- am-InGaZnO$_{4}$, O atom (bonded to 1 In and 2 Ga; 2.61 Å from the defect) at an O vacancy holding one H (charge -1; as H on metal; the missing O was bonded to 2 In and 1 Ga; nearest metals In at 1.9 Å, In at 2.5 Å, Ga at 3.1 Å, Ga at 3.7 Å and Ga at 3.8 Å): DFT-r2SCAN (remark: not checked against measurements; a learned potential made the glass; it may ionize in a larger cell; metals trap two of the electrons, and in HSE06 such forms are almost never as stable as charge +1; without the cell's charged background, about 0.2 eV higher per unit of positive charge; with the core hole its sign may differ) O 1s binding energy shift in the initial-state approximation, relative to the O mean in the pristine film -0.03 eV, initial-state ΔBE(O 1s) vs. the same atom without the defect -0.03 eV
- wurtzite GaN in P63mc, Ti on Ga's site, in its lowest form at each charge: DFT-r2SCAN (remark: not checked against measurements) minimum principal component of the elastic dipole tensor, charge state +1, Fermi level at the valence band maximum (positive for expansion) -0.6 eV, middle principal elastic dipole moment at charge +1, Fermi level at VBM (sign convention: positive expands the crystal) 4.2 eV, largest elastic dipole eigenvalue at charge +1, Fermi energy at the valence-band maximum (positive if the lattice expands) 4.2 eV
- amorphous In-Ga-Zn oxide (In:Ga:Zn = 3:1:1), random O atom, defect-free: r²SCAN with a full core hole (remark: such values missed their lab check; a learned potential made the glass) O K-edge onset (σ = 0.25 Mb, 1 eV broadening, calibrated to expt. ZnO peak, avg. of 32 sites) 531.81 eV, lowest O K-edge XAS onset energy among 32 sites (at a cross section of 0.25 Mb, broadened by 1 eV, aligned to the experimental ZnO peak) 530.67 eV, highest O K-edge XAS onset energy among 32 sites (at a cross section of 0.25 Mb, broadened by 1 eV, aligned to the experimental ZnO peak) 532.84 eV, 1σ spread in the O K-edge onset energy across 32 sites 0.47 eV, O K-edge absorption onset averaged over the 8 sites bonded to 2 In and 1 Ga (0.25 Mb threshold, 1 eV broadening, calibrated to the measured ZnO peak) 531.93 eV, site-averaged O K-edge XANES onset energy (3 sites with 2 In, 1 Ga, and 1 Zn nearest neighbors, 0.25 Mb cross-section criterion, 1 eV broadening, energy scale aligned with the measured ZnO peak) 532.28 eV
- the gas-phase reaction Sb(OiPr)3 → Sb(OiPr)2 + OiPr: a collision-limit estimate on r²SCAN-D4//PBE0-D3(BJ) (remark: not checked against measurements) log10 of an upper bound on the high-pressure rate constant in s⁻¹ at 200 °C -13.7, log10 of an upper bound on the high-pressure rate constant in s⁻¹ at 300 °C -7.8, log10 of an upper bound on the high-pressure rate constant in s⁻¹ at 400 °C -3.6
- bare W(100), one impact of a neutral 15 eV He atom, incident along the normal, on a line that passes 1.18 Å from W at the top and 1.37 Å from W 1.5 Å below the top, slab at 0 K, at the moment of the greatest force on the projectile: DFT-r2SCAN (remark: not checked against measurements; one trajectory, not a mean) potential energy relative to the slab at rest and the projectile at infinity 11.16 eV
- lanthanum-doped wurtzite Al$_{0.67}$Sc$_{0.33}$N (16.7% of cation sites), (0001) layer biaxially strained by -1%, one Al$_{24}$Sc$_{16}$La$_{8}$N$_{48}$ quasirandom cell, no configurational averaging: r²SCAN+rVV10 density (ρ) 4.215 g/cm^3, effective polar optical phonon frequency in the plane normal to c 467 cm^-1, effective frequency of polar phonons polarized along c 417 cm^-1
- C substituting for Si close to the interface of SiO$_{2}$ with the polar 4H-SiC surfaces, 1.4 Å deep in 4H-SiC from interface 2, SiO$_{2}$ on the (000$\bar{1}$) C face, 4-fold C-coordinated site: DFT-HSE06 (remark: one site in one model; a metastable level; includes a wider rearrangement of the stack; this method missed its lab check) +2/+1 trap level above the valence band edge of 4H-SiC 1.13 eV, +2/+1 ionization level below the CBM of 4H-SiC 2.00 eV, +2/+1 trap level above the valence band edge of amorphous SiO$_{2}$ 3.50 eV, E$_{CBM}$(a-SiO$_{2}$) − ε(+2/+1) 3.98 eV
- clean ruthenium (0001) surface, reaction Ru(C6H6)(chd) → C12H13Ru* + H* (by C-H scission; Ru(C6H6)(chd) = (benzene)(1,3-cyclohexadiene)ruthenium), cell footprint 1.01 nm²: r²SCAN+rVV10 (remark: crowded by its periodic images) d$_{TS}$(C–H) of the bond cleaved in the reaction 1.54 angstrom, TS imaginary frequency (lower bound) 839 cm^-1, zero-point correction to the TS energy referenced to the separated reactants -0.32 eV
- gaseous RhCp(CO)(SMe2)⁺, doublet, cation of: carbonyl(cyclopentadienyl)(dimethyl sulfide)rhodium: ωB97X-D3(BJ) net Hirshfeld charge on the Rh atom 0.32 e, Hirshfeld partial charge on the cyclopentadienyl (Cp) ligand 0.24 e, Hirshfeld charge of the carbonyl ligand 0.07 e, Hirshfeld charge on the dimethyl sulfide ligand 0.38 e, Hirshfeld spin population on the Rh atom 0.60, Cp spin population (Hirshfeld) 0.29
- gaseous VO2(OH), name: hydroxodioxovanadium: B2GP-PLYP-D3(BJ)//ωB97X-D3(BJ) (remark: not checked against measurements; the double hybrid and the other functionals disagree; spin-contaminated) vertical IP 12.18 eV, adiabatic IP 11.39 eV
- cyclo[CH(SiI$_{3}$)CHCHCHCH]/CoSi$_{2}$(111) adsorption system (Si-terminated surface): RPBE//rev-vdW-DF2 (remark: the same calculation in rev-vdW-DF2 missed its lab check) adsorption energy, with more negative values meaning stronger binding 0.54 eV, formation energy relative to HI(g), SiH$_{4}$(g), CH$_{4}$(g) and H$_{2}$(g) 5.41 eV
- hydrogen-terminated Si-face 4H-SiC(0001) surface (one H on each surface Si), band of the symmetric C-H stretch of CH3 bonded to Si (3 modes per cell) at the reacting site after the step Si-H* + SiMe3(NMe2) → Si-SiMe3* + HNMe2, cell covering 1.0 square nanometres: DFT-PBEsol (remark: the product may have lower forms) average length of the stretching bonds 1.105 angstrom
- rutile TiO2 with 1 Pb for Ti and 2 interstitial H in 8 formula units, lowest arrangement found, stress-free, space group Cm, the ideal rutile cell's axes a ≤ b, single domain at 0 K and fixed strain: r²SCAN+rVV10 with PBEsol's Born charges and ε∞ (remark: this method missed its lab check; undoped rutile TiO2 comes out much too soft) ΔD/(ε$_{0}$ ΔE) along b between E = ±1 MV/cm 41.9, polarization change ΔP along b under a field of 1 MV/cm applied in the stiffer sense 3.56 μC/cm², charged energy density for a b-axis field of 1 MV/cm with the dielectrically stiffer polarity 1.76 J/cm³, induced polarization ΔP at E = 1 MV/cm in the more polarizable sense of b 3.69 μC/cm², energy stored per unit volume in a 1 MV/cm field along the softer of the ±b directions 1.84 J/cm³
- iridium in No. 225, substrate-free layer, 1.09 nm thick, parallel to the (110) plane, 8 atomic layers thick, top surface covered by an ordered oxygen overlayer at 9.5 atoms nm⁻², T = 300 K, current ∥ [1$\bar{1}$0]: DFT-r2SCAN (remark: not checked against measurements) ballistic conductance per unit width G/W 19.7 G₀/nm, area-normalized ballistic conductance 1.40 ×10¹⁵ S/m², bulk-normalized ballistic conductance per area 0.697, σ/σ$_{bulk}$ in the constant relaxation time approximation with τ = τ$_{bulk}$ 0.418
- interstitial O near the a-Al$_{2}$O$_{3}$/a-InGa$_{3}$Zn$_{2}$O$_{8}$ interface, d = 2.9 Å from interface 2 into a-Al$_{2}$O$_{3}$, bonding: 4 Al (q = +2), 3 Al (q = -2): DFT-HSE06 (remark: one site in one model; the glass itself may hold the carrier; the defect moves or rebonds away from this site; this method missed its lab check) +2/0 trap level above the valence band edge of amorphous InGa$_{3}$Zn$_{2}$O$_{8}$ 0.84 eV, E$_{CBM}$(a-InGa$_{3}$Zn$_{2}$O$_{8}$) − ε(+2/0) 2.02 eV, +2/0 trap level above the valence band edge of amorphous Al$_{2}$O$_{3}$ 0.51 eV, E$_{CBM}$(a-Al$_{2}$O$_{3}$) − ε(+2/0) 4.92 eV
- 1,3-cyclohexadiene molecule adsorbed on the (0001) surface of cobalt, chd: 1,3-cyclohexadiene: rev-vdW-DF2 ΔE$_{ZPE}$,ads -0.05 eV, net charge of the adsorbed species by Bader analysis -0.43 e, ΔΦ upon adsorption (1 adsorbate per 0.85 nm²) -1.20 eV, wavenumber of the stiffest harmonic adsorbate mode 3025 cm^-1